DFT results

crystal & system & functional & remark & result \\
\hline
α-cristobalite SiO2(101) with 4.9 NH2 per nm² & etch step (*O)2Si(OH)2 + H2O(g) → (*O)Si(OH)3 + *OH (H2O breaking the Si-O back bond; once the site has reacted with 1 H2O), 1.63 nm² cell & r2SCAN+rVV10 & the surface is metastable, as it has a lower form & length of the new Si-O bond in the product 1.65 Å; length of the new O-H bond in the product 0.96 Å \\
hydroxylated α-Al2O3 (0001) with a bridging OH density of 15.3 nm⁻² & reaction O-H* + (O)2SiCl2* → (O)3SiCl* + HCl (later ligand exchange; following O-H* + SiCl4 → O-SiCl3* + HCl and then O-H* + O-SiCl3* → (O)2SiCl2* + HCl; the grafted Si is bonded to two O of the surface), slab area 1.37 nm² per cell & r2SCAN+rVV10 & - & length of the new Si-O bond in the product 1.62 Å \\
amorphous Si2N2O with 1.7 NH2, 3.4 OH and 3.4 NH per nm² & reaction NH2* + MeOH → OMe* + NH3 (surface group's replacement), slab area 1.18 nm² per cell & r2SCAN+rVV10 & its edge-sharing tetrahedra may be unusually reactive; one patch of a glass that a learned potential made & length of the new Si-O bond in the product 1.62 Å \\